Compound	Space group	System	Method	Remark	Result
hexagonal tungsten silicide	P6_222	+2% (11-20) biaxial strain	PET-MAD-S 1.6 (machine-learned potential)	-	energy relative to the unstrained cell 14.39 meV/atom; mean in-plane stress, positive in tension 8.501 GPa
C1 Hf1 N1 Zr1	P3m1	-	optB88-vdW	-	lowest optical phonon at the zone centre (negative if imaginary) 154.9 cm⁻¹
Ge1 Hf1 O8 Zr2	P-4m2	P = 2.5 GPa	PET-OMat-S (machine-learned potential)	-	volume 11.1 Å³ per atom
NbSeSCl2	-	sheet, on the lattice of NbSeSBr2	GGA-PBEsol	-	ionization potential 5.22 eV
In3GaS4 (indium gallium sulfide)	P3m1	-	PBE+D3(BJ)	-	elastic constant C13 12.58 GPa; elastic constant C33 36.70 GPa; elastic constant C44 11.34 GPa; Poisson's ratio (Hill average) 0.254
NiCu2Al intermetallic	P2/m	-1% (001) biaxial strain	optB86b-vdW	-	density of states within about 0.2 eV of the Fermi level 0.433 states/eV per atom; mean Fermi velocity 5.551 10⁵ m/s
Nb2WMo	Pmm2	+1% biaxial strain in the (001) plane	MACE-MPA-0 (machine-learned potential)	-	energy relative to the unstrained cell 3.372 meV/atom; mean in-plane stress, positive in tension 3.129 GPa
Hg1 N1 P1 Si1	P-6m2	-	rev-vdW-DF2	doubtful	mean Fermi velocity 3.332 10⁵ m/s
C1 Hf1 Si1 W1	R3m	-	MACE-MPA-0 (machine-learned potential)	-	formation energy -0.35 eV per atom
bismuth antimonide	P2/m	-	PBE+D4	-	volume 32.4 Å³ per atom
Se1 Te1 W1	P-6m2	+0.75% (0001) biaxial strain	PBE+D3(BJ)	doubtful	mean electronic relative permittivity 15.51; long-wavelength refractive index (mean over directions) 3.938
IrNiSi	F-43m	-	GGA-PBE	-	density of states within about 0.2 eV of the Fermi level 0.882 states/eV per atom; mean Fermi velocity 3.367 10⁵ m/s
SrCaO2 (strontium calcium oxide)	P-6m2	under uniaxial strain of -1% in the [1-100] direction	PBE+D3	-	volume 15.5 Å³ per atom
Zr3Sn3N8 (zirconium tin nitride)	R-3m	-	GGA-PBEsol	-	volume 13.4 Å³ per atom
Hg1 S2 Se2 Zn3	P3m1	-	PBE+D3	-	volume 22.5 Å³ per atom
gallium(III) antimonide	P6_3mc	keeping the InSb lattice	r²SCAN	-	lowest optical phonon at the zone centre (negative if imaginary) 48.95 cm⁻¹